r2SCAN on HSE06 geometries run on wurtzite GaN (P63mc), Ca on Ga's site next to Mn on Ga's site, charge +1, spin 1, about Cs symmetry, nucleus: Ga with 4 N at 1.92 to 2.02 Å, 3.17 Å from the atom with the most spin, mean of 2 alike (remark: the isotropic part lacks core polarization; in a test radical the isotropic part was over 25% off the all-electron value) finished: isotropic ⁶⁹Ga hyperfine coupling a = 27.5 MHz, axial ⁶⁹Ga hyperfine coupling b (A∥ = a + 2b) = 2.17 MHz